DFT results

Q: What does LDA give for Te-doped rutile TiO2 (2 Te replacing Ti in 8 formula units) (one SQS supercell relaxed to zero stress, Cm symmetry, parent rutile axes, a ≤ b) (remark: the same calculation in PBEsol on the r2SCAN+rVV10 structure missed its lab check)?
A: The high-frequency dielectric constant along a is 7.84, the ε_∞ along b is 7.84 and the cc component of the high-frequency dielectric tensor ε_∞ is 10.27.

Q: What does r2SCAN+rVV10 give for an anatase cell of 8 TiO2 units with 1 In and 1 Sb occupying Ti positions (most stable configuration found, fully relaxed cell, P1 symmetry, ideal anatase axes with a ≤ b) (remark: not checked against measurements; from finite fields, so perhaps 2-3% low)?
A: The high-frequency dielectric constant along a is 5.31, the ε_∞ along b is 5.20 and the cc component of the high-frequency dielectric tensor ε_∞ is 5.04.

Q: What does PBEsol on r2SCAN+rVV10 geometries give for rutile TiO2 with 2 In for Ti and 2 Cl for O in 8 formula units (lowest arrangement found, stress-free, space group Imma, the ideal rutile cell's axes a ≤ b) (remark: this method missed its lab check)?
A: The high-frequency dielectric constant along a is 6.17, the ε_∞ along b is 6.17 and the cc component of the high-frequency dielectric tensor ε_∞ is 6.78.

Q: What does PBEsol give for a (001)-stacked superlattice of perovskite-structured SrTiO3 and CaZrO3 (1 and 1 cation planes in turn, stress-free, space group Pc, pseudocubic axes a ≤ b) (remark: the same calculation in PBEsol on the r2SCAN+rVV10 structure missed its lab check)?
A: The high-frequency dielectric constant along a is 5.11, the ε_∞ along b is 5.11 and the cc component of the high-frequency dielectric tensor ε_∞ is 5.18.

Task: estimate the LDA result for perovskite SrTiO3 ((110) film clamped to the lattice of LaNiO3, space group Imma, pseudocubic axes a ≤ b) (remark: the same calculation in PBEsol on the r2SCAN+rVV10 structure missed its lab check).
Answer: high-frequency dielectric constant along a 6.39, ε_∞ along b 6.39 and cc component of the high-frequency dielectric tensor ε_∞ 6.34

Task: estimate the PBEsol result for In-doped rutile TiO2 with 1 In replacing Ti and 1 interstitial H per 8 formula units (energetically most favorable arrangement found, stress-free (P1), referred to the ideal rutile cell with a ≤ b) (remark: the same calculation in PBEsol on the r2SCAN+rVV10 structure missed its lab check).
Answer: high-frequency dielectric constant along a 6.45, ε_∞ along b 6.46 and cc component of the high-frequency dielectric tensor ε_∞ 7.34

Q: What does PBEsol on r2SCAN+rVV10 geometries give for TiO2 (rutile) ((101) film at +3% biaxial strain, space group P1, the ideal rutile cell's axes) (remark: this method missed its lab check)?
A: The high-frequency dielectric constant along a is 6.67, the ε_∞ along b is 6.75 and the cc component of the high-frequency dielectric tensor ε_∞ is 8.55.

Task: estimate the PBEsol result for a (110)-stacked superlattice of perovskite-structured SrTiO3 and BaZrO3 (3 and 1 cation planes in turn, stress-free, space group Pmc21, pseudocubic axes a ≤ b) (remark: the same calculation in PBEsol on the r2SCAN+rVV10 structure missed its lab check; its symmetry isn't settled).
Answer: high-frequency dielectric constant along a 5.74, ε_∞ along b 5.74 and cc component of the high-frequency dielectric tensor ε_∞ 5.23

Q: What does PBEsol give for (W, N) co-doped anatase TiO2 (1 W_Ti + 2 N_O in 8 f.u.) (energetically most favorable arrangement found, no external stress, Cm space group, axes of the anatase parent cell with a ≤ b) (remark: the same calculation in PBEsol on the r2SCAN+rVV10 structure missed its lab check)?
A: The high-frequency dielectric constant along a is 7.05, the ε_∞ along b is 7.60 and the cc component of the high-frequency dielectric tensor ε_∞ is 6.65.

Task: estimate the PBEsol on r2SCAN+rVV10 geometries result for the perovskite phase of LaAlO3 ((111) film, -2% epitaxial strain, C2/m structure, pseudocubic cell with a ≤ b ≤ c) (remark: this method missed its lab check; its symmetry isn't settled).
Answer: high-frequency dielectric constant along a 4.80, ε_∞ along b 4.83 and cc component of the high-frequency dielectric tensor ε_∞ 4.83

Q: What does PBEsol give for Zr-doped CaTiO3 perovskite (3 Zr replacing Ti per 8 f.u.) (stress-free P1 structure, one SQS configuration, axes of the pseudocubic cell with a ≤ b ≤ c) (remark: the same calculation in PBEsol on the r2SCAN+rVV10 structure missed its lab check)?
A: The high-frequency dielectric constant along a is 5.37, the ε_∞ along b is 5.41 and the cc component of the high-frequency dielectric tensor ε_∞ is 5.40.

Q: What does PBEsol give for a perovskite (SrTiO3)_8 cell with 1 H inserted interstitially and Sc occupying 1 of the Ti positions (lowest-energy configuration found, zero stress, space group P1, pseudocubic axes with a ≤ b ≤ c) (remark: the same calculation in PBEsol on the r2SCAN+rVV10 structure missed its lab check; its symmetry isn't settled)?
A: The high-frequency dielectric constant along a is 5.72, the ε_∞ along b is 5.60 and the cc component of the high-frequency dielectric tensor ε_∞ is 5.63.

Task: estimate the PBEsol result for rutile TiO2 with 1 Sn for Ti in 8 formula units ((110) film at +2% biaxial strain, space group Cm, the ideal rutile cell's axes a ≤ b) (remark: the same calculation in PBEsol on the r2SCAN+rVV10 structure missed its lab check).
Answer: high-frequency dielectric constant along a 6.36, ε_∞ along b 6.36 and cc component of the high-frequency dielectric tensor ε_∞ 7.65

Q: What does PBEsol give for RP-structured Sr3Ti2O7 (film orientation: (001), biaxial strain: 0%, space group: I4/mmm, axes: ideal Ruddlesden-Popper cell with a ≤ b) (remark: the same calculation in PBEsol on the r2SCAN+rVV10 structure missed its lab check)?
A: The high-frequency dielectric constant along a is 5.53, the ε_∞ along b is 5.53 and the cc component of the high-frequency dielectric tensor ε_∞ is 5.26.

Q: What does PBEsol give for the perovskite phase of CaHfO3 ((001)-oriented film under +3% biaxial strain, space group P21/m, pseudocubic setting with a ≤ b) (remark: the same calculation in PBEsol on the r2SCAN+rVV10 structure missed its lab check)?
A: The high-frequency dielectric constant along a is 4.47, the ε_∞ along b is 4.43 and the cc component of the high-frequency dielectric tensor ε_∞ is 4.42.

Q: What does LDA give for TiO2 in the rutile structure with Ti partially replaced by Ga and Ta (1 and 1, respectively, in 8 formula units) (lowest-energy config. found, stress = 0, SG Cm, ideal rutile axes, a ≤ b) (remark: the same calculation in PBEsol on the r2SCAN+rVV10 structure missed its lab check)?
A: The high-frequency dielectric constant along a is 6.68, the ε_∞ along b is 6.68 and the cc component of the high-frequency dielectric tensor ε_∞ is 7.72.

Q: What does PBEsol give for (In, Cl) co-doped anatase TiO2 (1 In_Ti + 1 Cl_O in 8 f.u.) (energetically most favorable arrangement found, no external stress, Cm space group, axes of the anatase parent cell with a ≤ b) (remark: the same calculation in PBEsol on the r2SCAN+rVV10 structure missed its lab check; functionals give different forms of the anatase cell; its symmetry isn't settled)?
A: The high-frequency dielectric constant along a is 5.85, the ε_∞ along b is 5.08 and the cc component of the high-frequency dielectric tensor ε_∞ is 5.38.

Task: estimate the LDA result for RP-structured Ba2TiO4 (unstressed I4/mmm phase, ideal Ruddlesden-Popper setting with a ≤ b) (remark: the same calculation in PBEsol on the r2SCAN+rVV10 structure missed its lab check; functionals give different space groups).
Answer: high-frequency dielectric constant along a 5.37, ε_∞ along b 5.37 and cc component of the high-frequency dielectric tensor ε_∞ 5.07

Q: What does LDA give for perovskite SrHfO3 with 1 Sc for Hf and 1 Ta for Hf in 8 formula units (lowest arrangement found, stress-free, space group P-1, pseudocubic axes a ≤ b ≤ c) (remark: the same calculation in PBEsol on the r2SCAN+rVV10 structure missed its lab check)?
A: The high-frequency dielectric constant along a is 4.52, the ε_∞ along b is 4.55 and the cc component of the high-frequency dielectric tensor ε_∞ is 4.56.

Task: estimate the PBEsol on r2SCAN+rVV10 geometries result for the perovskite phase of GdScO3 ((001)-oriented film under -1% biaxial strain, space group P21/m, pseudocubic setting with a ≤ b) (remark: this method missed its lab check).
Answer: high-frequency dielectric constant along a 4.94, ε_∞ along b 4.67 and cc component of the high-frequency dielectric tensor ε_∞ 4.94

Task: estimate the PBEsol result for anatase-phase TiO2 with 2 La substituted for Ti and 1 O atom removed in a cell of 16 formula units (most stable configuration found, fully relaxed cell, P1 symmetry, ideal anatase axes with a ≤ b) (remark: the same calculation in PBEsol on the r2SCAN+rVV10 structure missed its lab check; the anatase cell is partly reconstructed; functionals give different space groups).
Answer: high-frequency dielectric constant along a 6.39, ε_∞ along b 6.02 and cc component of the high-frequency dielectric tensor ε_∞ 5.79

Task: estimate the LDA result for perovskite SrTiO3 with 1 Mg and 2 Ta both substituting for Ti per 4 formula units (zero-stress geometry in P-1, lowest-energy atomic arrangement found, axes chosen so that a_pc ≤ b_pc ≤ c_pc) (remark: the same calculation in PBEsol on the r2SCAN+rVV10 structure missed its lab check).
Answer: high-frequency dielectric constant along a 4.99, ε_∞ along b 4.99 and cc component of the high-frequency dielectric tensor ε_∞ 5.02

Task: estimate the LDA result for a (111)-stacked superlattice of perovskite-structured SrTiO3 and LaAlO3 (3 cation planes alternating with 1, at zero stress, P1 space group, pseudo-cubic axes ordered a ≤ b ≤ c) (remark: the same calculation in PBEsol on the r2SCAN+rVV10 structure missed its lab check).
Answer: high-frequency dielectric constant along a 5.64, ε_∞ along b 5.67 and cc component of the high-frequency dielectric tensor ε_∞ 5.72

Task: estimate the PBEsol on r2SCAN+rVV10 geometries result for the perovskite phase of CdSnO3 (Pnma (No. 62), unstressed, pseudo-cubic axes ordered a ≤ b ≤ c) (remark: this method missed its lab check).
Answer: high-frequency dielectric constant along a 5.24, ε_∞ along b 5.24 and cc component of the high-frequency dielectric tensor ε_∞ 5.21